DFT results

According to HSE, N_Si + H near the Al2O3/Si(001) interface (interface 1 (Al2O3 on the upper Si(001) face), 3.5 Å into the Si) (remark: one site in one model; includes a wider rearrangement of the stack; the passivant doesn't stay bonded at the defect; not checked against measurements) has a BE w.r.t. interstitial H at 7.9 Å into Si (BE > 0 if bound, E_F = E_VBM of Si) of 1.19 eV.